Crystal & Space group & Case & Functional & ¹³C isotropic hyperfine parameter a_iso [MHz] & Anisotropic ¹³C HFC A_aniso (A∥ = A_iso + 2A_aniso) [MHz] & Voronoi atomic spin population ρ [electrons] \\
\hline
4H-silicon carbide & P6₃mc, #186 & Nᵢ defect, 4H polytype, charge 0, spin 1/2, about Cs symmetry, nucleus: C with 1 N at 1.37 Å and 2 Si at 1.79 Å, with the most spin & DD-PBE0 on HSE06 geometries & 57.3 & 63.0 & 0.646 \\